crystal; case; functional; remark; O K-edge absorption onset shift relative to the same atom without the defect [eV]; defect-induced shift of the same atom's O K-edge absorption centroid [eV]
amorphous In-Ga-Zn-O (In:Ga:Zn = 1:2:1); "O atom (neighbours Ga at 1.85 Å (which has 4 O), Ga at 2.08 Å (5 O), In at 2.12 Å (5 O); 2.16 Å from the defect) at an O vacancy (charge +2; the missing O was bonded to 1 In and 3 Ga; nearest metals In at 2.0 Å, Ga at 2.3 Å, Ga at 2.3 Å, Ga at 2.6 Å and Ga at 3.4 Å)"; r2SCAN with a full core hole; "such values missed their lab check; a learned potential made the glass; includes a lasting rearrangement of the glass"; -0.78; -0.37